Calculations on the (101) surface of CoIn2 (I4/mcm) (6.3 Å film) with r2SCAN (remark: doubtful) yield a work function of 4.2 eV. With PBEsol, we obtain for a neutral Hg-site vacancy (site 3 of 3) in Hg₃Zn₂SeTe₄ (Imm2) (30-atom cell, from the pure elements) a formation energy of 1.5 eV.